Computed values

1. Nb2TcSe (P4/nmm): DFT-r2SCAN average volume per atom 18.1 Å^3/atom
2. Sc31N32 (Pm-3m): DFT-r2SCAN average volume per atom 11.5 Å^3/atom
3. Pb2Bi (P-3m1): DFT-r2SCAN average volume per atom 31.3 Å^3/atom
4. AgCuB2Se4 (I-4): DFT-r2SCAN average volume per atom 18.1 Å^3/atom